DFT results

Calculations on La₂YbH₈ in Immm, orthorhombic with r²SCAN yield a principal EFG component Vzz at the La site of -5.18 ×10²¹ V/m², a La-site field-gradient asymmetry parameter of 0.36, an abs(CQ) for La of 25.8 MHz and a La NQR frequency ν_NQR (highest line) of 5.46 MHz.

With r²SCAN, we obtain for LaMgPdGe₂ in I4̄m2, tetragonal a principal EFG component Vzz at the Ge site of 8.01 ×10²¹ V/m², a Ge-site field-gradient asymmetry parameter of 0.82, an abs(CQ) for Ge of 37.9 MHz and a Ge NQR frequency ν_NQR (highest line) of 5.96 MHz.

Calculations on SrGa₂Br₆ in R3, rhombohedral with r2SCAN+rVV10 yield a principal EFG component Vzz at the Sr site of -3.95 ×10²¹ V/m², a Sr-site field-gradient asymmetry parameter of 0.00, an abs(CQ) for Sr of 29.1 MHz and a Sr NQR frequency ν_NQR (highest line) of 4.85 MHz.

With r2SCAN+rVV10, we obtain for Fr5HF4 in I4/m a principal EFG component Vzz at the H site of 0.013 ×10²¹ V/m², a H-site field-gradient asymmetry parameter of 0.00, an abs(CQ) for H of 0.0009 MHz, a H NQR frequency ν_NQR (highest line) of 0.0007 MHz, a principal EFG component Vzz at the F site of -0.181 ×10²¹ V/m² and a F-site field-gradient asymmetry parameter of 0.07.

Calculations on CaSnSe₃ in R3̄, rhombohedral with r2SCAN+rVV10 yield a principal EFG component Vzz at the Ca site of 0.22 ×10²¹ V/m², a Ca-site field-gradient asymmetry parameter of 0.00, an abs(CQ) for Ca of 0.215 MHz, a Ca NQR frequency ν_NQR (highest line) of 0.046 MHz, a principal EFG component Vzz at the Sn site of 0.09 ×10²¹ V/m² and a Sn-site field-gradient asymmetry parameter of 0.00.

With r²SCAN, we obtain for SrIn₂Ga in Amm2, orthorhombic a principal EFG component Vzz at the Ga site of 1.38 ×10²¹ V/m², a Ga-site field-gradient asymmetry parameter of 0.47, an abs(CQ) for Ga of 5.71 MHz and a Ga NQR frequency ν_NQR (highest line) of 2.95 MHz.

Calculations on Y3PdAl3Sn2 in P-62m with r²SCAN yield a principal EFG component Vzz at the Al site of -1.67 ×10²¹ V/m², an Al-site field-gradient asymmetry parameter of 0.36, an abs(CQ) for Al of 5.92 MHz, an Al NQR frequency ν_NQR (highest line) of 1.74 MHz, a principal EFG component Vzz at the Sn site of -15.7 ×10²¹ V/m² and a Sn-site field-gradient asymmetry parameter of 0.00.

Calculations on Zr₂SnSb₂ in P4/mbm, tetragonal with r²SCAN yield a principal EFG component Vzz at the Zr site of 2.56 ×10²¹ V/m², a Zr-site field-gradient asymmetry parameter of 0.76, an abs(CQ) for Zr of 10.9 MHz, a Zr NQR frequency ν_NQR (highest line) of 3.00 MHz, a principal EFG component Vzz at the Sn site of 50.3 ×10²¹ V/m² and a Sn-site field-gradient asymmetry parameter of 0.00.

Calculations on BaSrNiCu in R3m, rhombohedral with r2SCAN+rVV10 yield a principal EFG component Vzz at the Ba site of -8.29 ×10²¹ V/m², a Ba-site field-gradient asymmetry parameter of 0.00, an abs(CQ) for Ba of 47.3 MHz, a Ba NQR frequency ν_NQR (highest line) of 23.7 MHz, a principal EFG component Vzz at the Sr site of -1.66 ×10²¹ V/m² and a Sr-site field-gradient asymmetry parameter of 0.00.

With r2SCAN+rVV10, we obtain for La₅IrS₄ in I4/m, tetragonal a principal EFG component Vzz at the S site of -1.27 ×10²¹ V/m², a S-site field-gradient asymmetry parameter of 0.16, an abs(CQ) for S of 2.13 MHz and a S NQR frequency ν_NQR (highest line) of 1.07 MHz.

With r²SCAN, we obtain for MnPt₁₅Zn₄ in P4/mmm, tetragonal a principal EFG component Vzz at the Mn site of -0.39 ×10²¹ V/m², a Mn-site field-gradient asymmetry parameter of 0.00, an abs(CQ) for Mn of 3.10 MHz and a Mn NQR frequency ν_NQR (highest line) of 0.931 MHz.

Calculations on Sc₄C₃ in I4̄3d, cubic with r²SCAN yield a principal EFG component Vzz at the Sc site of 1.50 ×10²¹ V/m², a Sc-site field-gradient asymmetry parameter of 0.00, an abs(CQ) for Sc of 7.97 MHz, a Sc NQR frequency ν_NQR (highest line) of 1.71 MHz, a principal EFG component Vzz at the C site of 2.20 ×10²¹ V/m² and a C-site field-gradient asymmetry parameter of 0.00.

Calculations on SrAlAmO₄ in I4mm, tetragonal with r²SCAN yield a principal EFG component Vzz at the Sr site of -3.61 ×10²¹ V/m², a Sr-site field-gradient asymmetry parameter of 0.40, an abs(CQ) for Sr of 26.6 MHz, a Sr NQR frequency ν_NQR (highest line) of 4.38 MHz, a principal EFG component Vzz at the Al site of 1.59 ×10²¹ V/m² and an Al-site field-gradient asymmetry parameter of 0.11.

With r²SCAN, we obtain for Ba₂Pt₅Ge₄ in Cmce, orthorhombic a principal EFG component Vzz at the Ba site of 12.3 ×10²¹ V/m², a Ba-site field-gradient asymmetry parameter of 0.83, an abs(CQ) for Ba of 70.5 MHz, a Ba NQR frequency ν_NQR (highest line) of 39.1 MHz, a principal EFG component Vzz at the Ge site of 8.12 ×10²¹ V/m² and a Ge-site field-gradient asymmetry parameter of 0.34.

Calculations on FeCo3 in P2/m with r²SCAN yield a principal EFG component Vzz at the Fe site of -1.24 ×10²¹ V/m² and a Fe-site field-gradient asymmetry parameter of 0.42.

With r²SCAN, we obtain for CaRh₄P₂ in P4₂/mnm, tetragonal a principal EFG component Vzz at the P site of 1.36 ×10²¹ V/m² and a P-site field-gradient asymmetry parameter of 0.65.